Calculated properties

Compound	Space group	Theory	Result
Sn2Pd2Rh	Cmc2_1	r2SCAN	unscreened intraband plasma energy 3.90 eV; lowest unscreened intraband plasma energy over electric-field directions 2.55 eV; position of the lowest plasmon resonance 13.40 eV; quasi-static Q_LSPR (−ε1/ε2) at 633 nm 0.01; solar absorptance αs (opaque) 43 %; visible light transmission (VLT) through a 10 nm film 25 %
NbSi	P213	r2SCAN	unscreened intraband plasma energy 3.94 eV; position of the lowest plasmon resonance 19.77 eV; solar absorptance αs (opaque) 46 %; visible light transmission (VLT) through a 10 nm film 23 %; average interband dielectric loss factor ε″ over the 800–2500 nm band 33
Ac2AgOsO8	P-1	r2SCAN	unscreened intraband plasma energy 2.00 eV; lowest unscreened intraband plasma energy over electric-field directions 0.83 eV; position of the lowest plasmon resonance 1.03 eV; onset of interband transitions 0.78 eV; transparency bandwidth above the plasmon resonance 0.00 eV; solar absorptance αs (opaque) 68 %
IrSnSe3	P2_1/m	r²SCAN+rVV10	unscreened intraband plasma energy 1.76 eV; lowest unscreened intraband plasma energy over electric-field directions 1.42 eV; position of the lowest plasmon resonance 19.35 eV; onset of interband transitions 0.32 eV; solar absorptance αs (opaque) 58 %; visible light transmission (VLT) through a 10 nm film 33 %
Ga4Ag4Y3	Immm	r2SCAN	unscreened intraband plasma energy 4.20 eV; lowest unscreened intraband plasma energy over electric-field directions 2.66 eV; position of the lowest plasmon resonance 12.57 eV; quasi-static Q_LSPR (−ε1/ε2) at 633 nm 0.36; solar absorptance αs (opaque) 41 %; visible light transmission (VLT) through a 10 nm film 40 %
Cu2TaZrGe4	P4mm	r2SCAN	unscreened intraband plasma energy 3.40 eV; lowest unscreened intraband plasma energy over electric-field directions 1.85 eV; position of the lowest plasmon resonance 18.36 eV; solar absorptance αs (opaque) 43 %; visible light transmission (VLT) through a 10 nm film 18 %; hyperbolic bandwidth 0.11 eV
SmCu2Si2	I4/mmm	r2SCAN	unscreened intraband plasma energy 5.24 eV; lowest unscreened intraband plasma energy over electric-field directions 5.18 eV; position of the lowest plasmon resonance 16.33 eV; quasi-static Q_LSPR (−ε1/ε2) at 633 nm 0.00; solar absorptance αs (opaque) 46 %; visible light transmission (VLT) through a 10 nm film 28 %
Al5Ru4Ni	P4/mmm	r2SCAN	unscreened intraband plasma energy 5.99 eV; lowest unscreened intraband plasma energy over electric-field directions 4.71 eV; position of the lowest plasmon resonance 22.94 eV; quasi-static Q_LSPR (−ε1/ε2) at 633 nm 0.44; solar absorptance αs (opaque) 36 %; visible light transmission (VLT) through a 10 nm film 49 %
Ir6NbTa	P4/mmm	r2SCAN	unscreened intraband plasma energy 5.41 eV; position of the lowest plasmon resonance 13.98 eV; solar absorptance αs (opaque) 41 %; visible light transmission (VLT) through a 10 nm film 9 %; hyperbolic bandwidth 0.00 eV; average interband dielectric loss factor ε″ over the 800–2500 nm band 26
GaZn2Rh3	P-3m1	r2SCAN	unscreened intraband plasma energy 6.23 eV; lowest unscreened intraband plasma energy over electric-field directions 5.95 eV; position of the lowest plasmon resonance 14.42 eV; solar absorptance αs (opaque) 40 %; visible light transmission (VLT) through a 10 nm film 28 %; hyperbolic bandwidth 0.00 eV
AgVTi2	P4/mmm	r2SCAN	unscreened intraband plasma energy 3.84 eV; lowest unscreened intraband plasma energy over electric-field directions 3.79 eV; position of the lowest plasmon resonance 11.97 eV; solar absorptance αs (opaque) 42 %; visible light transmission (VLT) through a 10 nm film 19 %; hyperbolic bandwidth 0.00 eV
CuRh4Ge2	R-3m	r2SCAN	unscreened intraband plasma energy 5.65 eV; lowest unscreened intraband plasma energy over electric-field directions 5.34 eV; position of the lowest plasmon resonance 20.32 eV; quasi-static Q_LSPR (−ε1/ε2) at 633 nm 0.06; solar absorptance αs (opaque) 39 %; visible light transmission (VLT) through a 10 nm film 27 %
GaCoGe	Pnma	r2SCAN	unscreened intraband plasma energy 3.54 eV; lowest unscreened intraband plasma energy over electric-field directions 2.96 eV; solar absorptance αs (opaque) 48 %; visible light transmission (VLT) through a 10 nm film 29 %; average interband dielectric loss factor ε″ over the 800–2500 nm band 28
Au4Ca3Sr	P4/mmm	r2SCAN	unscreened intraband plasma energy 6.10 eV; position of the lowest plasmon resonance 10.75 eV; quasi-static Q_LSPR (−ε1/ε2) at 633 nm 1.1; solar absorptance αs (opaque) 33 %; visible light transmission (VLT) through a 10 nm film 61 %; hyperbolic bandwidth 0.00 eV
Ir8Y3Sr	R3m	r2SCAN	unscreened intraband plasma energy 2.90 eV; lowest unscreened intraband plasma energy over electric-field directions 2.75 eV; position of the lowest plasmon resonance 14.14 eV; quasi-static Q_LSPR (−ε1/ε2) at 633 nm 0.38; solar absorptance αs (opaque) 33 %; visible light transmission (VLT) through a 10 nm film 15 %
GaV6As	Pm-3	r2SCAN	unscreened intraband plasma energy 3.40 eV; position of the lowest plasmon resonance 20.63 eV; solar absorptance αs (opaque) 38 %; visible light transmission (VLT) through a 10 nm film 15 %; average interband dielectric loss factor ε″ over the 800–2500 nm band 45